## the reaction Si2H6* → 2 SiH3* on Mo(110) precovered with 3.6 Br per nm², 1.12 nm² cell
harmonic transition-state theory on RPBE//rev-vdW-DF2 results
remark: only an estimate, as no saddle converged; further bonds break past the saddle
log10 of the reactive sticking coefficient at 300 °C, neglecting site blocking by the layer: 0.0

## loss of one H atom from adsorbed Si2H6 to the Ru(0001) surface, leaving SiH3SiH2* and H*, at an oxygen precoverage of 11.8 atoms per nm², 1.02 nm² cell
harmonic transition-state theory on RPBE//rev-vdW-DF2 results
remark: any barrier to entering the layer is left out
log10 of the reactive sticking coefficient at 300 °C, neglecting site blocking by the layer: -8.9

## reaction Rh(C2H4)2(Cp)* → Rh(C2H4)2* + (Cp)* on Rh(111) precovered with 12.7 H per nm², 1.57 nm² cell
harmonic transition-state theory on r²SCAN+rVV10//rev-vdW-DF2 results
remark: the same calculation in rev-vdW-DF2 missed its lab check on clean surfaces' barriers; any barrier to entering the layer is left out; DFT didn't follow the whole path; the saddle is mainly another motion than the bond's breaking; the slab's lower magnetic state isn't used; may be too fast, as any rise to the separated fragments isn't counted
log10 of the reactive sticking coefficient at 300 °C, neglecting site blocking by the layer: 0.0